{"formula": "MgAlCrO4", "sg": "Imma", "case": "temperature: 600", "xc": "Boltzmann equation in PET-OMat, on a structure that the potential relaxed and DFT didn't", "remark": "without scattering by spins", "average κL at 600 K (MLIP, BTE) [W m-1 K-1]": 14.97, "BTE-calculated κ_latt in the direction of easiest heat flow at 600 K (ML interatomic potential) [W m-1 K-1]": 16.03, "Boltzmann-transport lattice thermal conductivity κl along the poorest-conducting direction at 600 K from a machine-learned force field [W m-1 K-1]": 13.26, "MLIP-based Boltzmann-transport lattice thermal conductivity anisotropy (highest/lowest direction) at 600 K": 1.21, "mean phonon thermal conductivity κph at 600 K for isotopically pure material (Boltzmann transport, machine-learned force field) [W m-1 K-1]": 15.07, "κph(600 K) along a from Boltzmann transport with a machine-learned force field [W m-1 K-1]": 13.26}